Q: What does r2SCAN meta-GGA give for Al3ScN4 (Pmn2_1)?
A: The magnetic moment is 0.00 μB per atom.

Task: estimate the r2SCAN meta-GGA result for CuS2 (P-421m).
Answer: current spin polarization (I_maj − I_min)/(I_maj + I_min) 0.00 %, ħω_p (minimum over directions) 2.95 eV, largest plasma energy ħω_p along any direction 3.01 eV, ρλ product 18.3 10⁻¹⁶ Ω m², ρ_0λ along the optimal transport axis 18.0 10⁻¹⁶ Ω m² and resistivity–mean free path product along the least favorable axis 18.9 10⁻¹⁶ Ω m²

Task: estimate the r2SCAN+U result for Nb3V3O8 (P21/m).
Answer: maximum atomic magnetic moment μ_max 2.19 Bohr magnetons, volume magnetization μ_0M 0.00 T and energy of the lowest non-ferromagnetic order relative to the ferromagnetic state -84.8 meV per magnetic atom

Task: estimate the r2SCAN meta-GGA result for monoclinic WO3 (P2_1/c).
Answer: volumetric mass density 7.18 g/cm3, decomposition energy (negative if stable) -48 meV atom⁻¹ and cohesion energy 6.44 eV per atom
Experiment gives WO3 (P21/c) a density of 7.16 g/cm³ (specific gravity) and a cohesive energy of 2439.8 kJ/mol (atomisation enthalpy at 298 K).

Q: What does r2SCAN, of the electrons alone, at long wavelengths give for Mg2W3O8 (P63mc)?
A: The n is 2.261 and the refractive index anisotropy (Δn) is 0.555.

Task: estimate the r2SCAN meta-GGA result for TiCdO3 (R3c).
Answer: heat of formation -2.52 eV per atom
In experiments on TiCdO3 (phase not stated), the formation enthalpy is -1231 kJ/mol (298 K).

Task: estimate the HSE06 with independent particles, at long wavelengths result for PdMgO3 (C2/m).
Answer: long-wavelength birefringence in the independent-particle approximation with HSE06 bands 0.280 and HSE06 independent-particle refractive index in the long-wavelength limit 2.34

Q: What does r2SCAN meta-GGA give for BaP2O6 (P-31m)?
A: The heat of formation is -2.47 eV per atom.

Q: What does r2SCAN, with independent particles give for CuMnSi2P4 (I-4)?
A: The film extinction coefficient at 365 nm is 1.55 and the real part of the film's complex refractive index at 365 nm is 3.50.

Task: estimate the HSEsol result for AuZnSCl (Pmc2_1).
Answer: calculated electronic band gap 3.19 eV

Task: estimate the SCAN result for ScRh3C (Pm-3m).
Answer: calculated electronic band gap 0.00 eV

Task: estimate the r2SCAN meta-GGA result for V5P9 (Cm).
Answer: mean atomic volume 13.5 A^3/atom